Simulation summary

crystal  case  functional  remark  ΔE$_{rxn}$ (separated reactants → adsorbed products) [eV]
bare (111) face of copper  reaction [C5H7O2]* + Ta(NMe2)5 → NMe2* + [C5H7O2]Ta(NMe2)4* (Ta(NMe2)5 = pentakis(dimethylamido)tantalum) at a full inhibitor layer of acetylacetone (enol) (bound by Hacac → C5H7O2* + ½ H2; 2.7 per nm²), less one molecule per cell,, slab cell with a surface area of 1.48 nm²  rev-vdW-DF2//r2SCAN+rVV10  not checked against measurements; a product has no bond to the surface, and might desorb  -1.69